Calculated properties

CrPS3Te (space group C2/m) was studied in LDA (remark: doubtful: it includes the strain energy of another functional's geometry), where its enthalpy of formation equals -0.30 eV atom⁻¹.
Within LDA, Ga4Ti2Ca (space group I4/mmm) is found to have an enthalpy of formation of -0.52 eV atom⁻¹.
InTlF3 (space group C2/m) was studied in PET-MAD-S 1.6 (machine-learned potential), where its enthalpy of formation equals -2.31 eV atom⁻¹.
CoCrO4 (space group Cmcm) was studied in PBEsol, where its enthalpy of formation equals -1.52 eV atom⁻¹.
NiBaGe (space group Pnma) was studied in vdW-DF2, where its enthalpy of formation equals -0.55 eV atom⁻¹.
Within MACE-MPA-0 (machine-learned potential), ZnSrC2O6 (space group R-3) is found to have an enthalpy of formation of -2.01 eV atom⁻¹.
CoGe2 (space group C2/m) was studied in HSE06 (remark: doubtful: it includes the strain energy of another functional's geometry), where its enthalpy of formation equals 0.10 eV atom⁻¹.
MnMg3O4 (space group I4/mmm) was studied in HSE06 (remark: not the ground state), where its enthalpy of formation equals -2.54 eV atom⁻¹.